| Compound | Case | Theory | Remark | Defect level above the GaAs VBM for a change of charge from +1 to 0 with atoms frozen in the initial-state geometry [eV] | Lattice relaxation energy following the vertical +1 → 0 transition [eV] | Defect level above the GaAs VBM for a change of charge from 0 to +1 with atoms frozen in the initial-state geometry [eV] | Lattice relaxation energy following the vertical 0 → +1 transition [eV] | Configuration coordinate displacement ΔQ for the +1/0 transition [amu^½ Å] |
|---|---|---|---|---|---|---|---|---|
| an As vacancy near the interface of Al2O3 on Ga-terminated GaAs(001) | 7.6 Å into the GaAs from interface 1, the upper cation-terminated (001) face of GaAs against Al2O3, at a site bonded to 4 Ga | DFT-HSE06 | one site in one model; a metastable level; this method missed its lab check | 1.19 | 0.45 | 0.32 | 0.41 | 6.2 |